Simulation summary

| compound | space group | system | functional | remark | result |
|---|---|---|---|---|---|
| B₂NP | No. 164 | at 3 GPa | GFN1-xTB (tight binding) | - | density of states within about 0.2 eV of the Fermi level 0.143 states/eV per atom |
| GdLaPd₄ | No. 216 | - | PBE | doubtful | density of states within about 0.2 eV of the Fermi level 0.436 states/eV per atom; spin polarisation near the Fermi level -25.13 % |